First-principles data

Compound & System & Functional & Remark & Solution energy (corundum and H2O consumed, monoclinic ZrO2 formed) [eV per Al] & Change in E_vac(dopant side) − E_vac(far side) due to doping [eV] \\
\hline
freestanding (001)-oriented monoclinic ZrO2 (P21/c) thin film with a thickness of 6 cation layers & 2×1 lateral cell (54 Å²), no adsorbates, 1 substitutional Al at Zr sites and 1 H_i, dopants in cation layer 1 from the surface & r2SCAN on r2SCAN+rVV10 geometries & not checked against measurements; includes a lasting rearrangement of the host & -0.786 & -0.62 \\